1. BiNi2InO6 [No. 146], at T = 300 K: r2SCAN+U κL along a 12 W m-1 K-1, κL along b 12 W m-1 K-1, c-axis lattice thermal conductivity 12 W m-1 K-1